Computed values

cubic Mg1 Se8 Zn7 [F-43m, no. 216], substitutional hafnium on the magnesium site by DFT-HSE06 (remark: further charges may be stable) -> ZPL (h⁺ capture at q = +1) 1.74 eV, Franck-Condon shift dFC for capture of a hole by a center of charge +1 0.27 eV, mean energy of the phonons coupled to hole capture by a centre of charge +1 26 meV, lower bound on the electron–phonon coupling strength (Huang–Rhys S) for hole capture at defect charge +1 10.5, classical activation barrier to radiationless hole capture at a centre of charge +1 1.99 eV, vertical emission energy for radiative hole capture by the +1 state 1.47 eV
rhombohedral Br1 H1 I1 U1 [R3m, no. 160] by r2SCAN+rVV10 -> layer height h from lowest to highest nucleus 4.14 Å, relaxation strain of the exfoliated layer 0.0 %, d_interlayer (bulk) 7.41 Å, min. interlayer contact length 4.02 Å
β-gallia, substitutional lithium on the gallium site neighboring substitutional indium on the gallium site by DFT-HSE06 (remark: shallow levels aren't counted) -> lowest stable charge state -2 e
In2S3 [R-3c], Zr on In's site by r2SCAN with HSE06 band edges (remark: further charges may be stable) -> transition level ε(0/+) measured from the VBM 1.39 eV, transition level ε(0/+) measured down from the CBM 0.00 eV
orthorhombic Ba4 O10 Ti3 [Fmm2, no. 42] by DFT-r2SCAN -> ΔEf -3.35 eV per atom
C14 Laves phase NbFe2, neutral vacancy on the iron sublattice, 2a site (0, 0, 0), Fe-rich conditions by DFT-r2SCAN -> formation energy of the unrelaxed defect 2.51 eV, Δμ_tot -3.1 Bohr magnetons
monoclinic C16H6O8Zn2 [C2/c, no. 15], (001) slab, terminated by 2 H over Zn, from the bulk band edges by r2SCAN+rVV10 -> CBM depth below vacuum 3.62 eV
monoclinic Ge1 Ni1 Sc2 Si1 [C2/m, no. 12], (20-1) slab, terminated by Sc over Si by DFT-r2SCAN -> directionally averaged tensile surface stress 0.3 N/m
orthorhombic As1 S4 Sc5 [Immm, no. 71], pair of As_Sc and Sc_As antisite defects, charge: 0 by DFT-r2SCAN (remark: ends as another defect, in which an exchanged atom lies far from the site that it was given) -> total energy change on exchanging the positions of two nearby atoms 9.30 eV
BaGeTeO6 [P-6c2], (10-11) surface, ending in O over Ge and O and, on the other side, ending in O over Ba by DFT-r2SCAN -> mean surface energy γ 1.10 J/m², mean surface stress (fxx + fyy)/2 (tension positive) 0.1 N/m
triclinic SrGeO3 (strontium metagermanate) [P-1, no. 2], vacancy on the oxygen sublattice, on the 2i (0.04, 0.41, 0.4) site by DD-RSH-CAM (remark: further charges may be stable) -> transition level ε(0/2+) measured from the VBM 4.10 eV, transition level ε(0/2+) measured down from the CBM 3.35 eV
tetragonal Ge1 Rh1 Sr1 [P4/nmm, no. 129] by r2SCAN+rVV10 -> E_exf per unit area 54.0 meV Å⁻², layer exfoliation energy (ΔE_exf) 155 meV per atom, single-layer electronic density of states at the Fermi energy 0.84 per eV per atom, monolayer work function 2.71 eV, net magnetisation M of the isolated layer 0.44 μB per formula unit
cubic Co4 Zn1 Zr1 [F-43m, no. 216], (111) slab, terminated by Zn over Co by DFT-r2SCAN -> workfunction 4.63 eV
orthorhombic BeSiN2 [Pna21], N vacancy, site 4a at 0.08 0.62 0.37 by r2SCAN with HSE06 band edges -> ZPL (h⁺ capture at q = 0) 4.57 eV, Franck-Condon shift dFC for capture of a hole by a center of charge 0 0.97 eV, mean energy of the phonons coupled to hole capture by a centre of charge 0 85 meV, lower bound on the electron–phonon coupling strength (Huang–Rhys S) for hole capture at defect charge 0 11.5, classical activation barrier to radiationless hole capture at a centre of charge 0 3.32 eV, vertical emission energy for radiative hole capture by the 0 state 3.59 eV
trigonal O6 Pb1 Sb1 V1 [P312, no. 149], vacancy on the lead sublattice, growth conditions giving the lowest defect formation energy by r2SCAN with HSE06 band edges (remark: further charges may be stable; The perfect crystal gains by a distortion that a defect or a carrier set off in another calculation, so it is probably unstable at 0 K, and these numbers are for the undistorted form) -> formation energy in the +2 charge state with the Fermi level at the valence band maximum 2.14 eV, formation energy in the 0 charge state with the Fermi level at the valence band maximum 3.01 eV, formation energy in the -2 charge state with the Fermi level at the valence band maximum 3.44 eV
wurtzite AlN [P63mc], B on Al's site next to a vacancy of N by DFT-HSE06 (remark: B_Al–v_N(-3) can rearrange into a lower defect; B_Al–v_N can rearrange into a lower defect) -> metastable transition level ε(3-/2-) measured from the VBM 5.43 eV, metastable transition level ε(3-/2-) measured down from the CBM 0.17 eV